formula	space group	case	method	result
rhombohedral Ca$_{3}$FeO$_{6}$Rh	R$\bar{3}$c, rhombohedral	Fe$_{Rh}$ (q = 0), 44-atom cell	PBEsol+DMFT	maximum dynamically screened moment of a d shell in the paramagnetic state 4.737 μB; largest instantaneous d-shell magnetic moment 4.762 μB
monoclinic ordered In$_{0.4}$Al$_{0.6}$P$_{0.2}$As$_{0.8}$	Cm, monoclinic	-	GGA-PBEsol	volume 24.2 Å³/atom